DFT results

Q: What does r²SCAN give for RbAl2F7 in P2/m?
A: The energy above hull is 42 meV/atom, the cohesive energy is 5.11 eV/atom and the density is 3.23 g/cm³.

Task: estimate the r²SCAN result for L12 Fe<sub>3</sub>Ga in Pm-3m, no. 221.
Answer: permittivity at 633 nm (ε1) -18 and permittivity at 633 nm (ε2) 28